Simulation summary

formula  symmetry  system  theory  remark  surface energy [J/m²]
InRhO3 perovskite (001) surface  -  slab thickness = 7.9 Å  DFT-HSE06  -  1.63
Ga2Al2NP3 (010) surface  Cm  slab thickness = 9.1 Å  PET-OMAD-S+D3(BJ) (machine-learned potential)  -  1.12
Ca2Hf3O8 (100) surface  C2/m  slab thickness = 5.2 Å  DFT-PBEsol  -  0.76
CuSnBiTe3 (010) surface  P2_1/m  slab thickness = 8.5 Å  DFT (LDA)  doubtful: it includes the strain energy of another functional's geometry  0.33
D019 TiCo3 (10-10) surface  -  slab thickness = 8.7 Å  DFT-r2SCAN  doubtful  2.28
Ce2N2Se (10-11) surface  P-3m1  slab thickness = 9.1 Å  DFT-r2SCAN  -  1.29
La3Cu (110) surface  P4/mmm  slab thickness = 12.8 Å  DFT-HSE06  doubtful: it includes the strain energy of another functional's geometry  0.71
ScTiNi (10-10) surface  P-62m  slab thickness = 3.6 Å  DFT-HSE06  doubtful: it includes the strain energy of another functional's geometry  1.81
BaCu2Sb2 (100) surface  P4/nmm  slab thickness = 6.9 Å  HISS  doubtful: it includes the strain energy of another functional's geometry  0.65
CdHg3Se2Te2 (11-20) surface  R3m  slab thickness = 11.2 Å  MACE-MPA-0 (machine-learned potential)  -  0.11
La6Ru2Zn (010) surface  C2/m  slab thickness = 5.2 Å  MACE-MPA-0 (machine-learned potential)  -  0.43
Ca2Ir2GaAl (001) surface  C2/c  slab thickness = 4.2 Å  DFT-PBEsol  -  1.16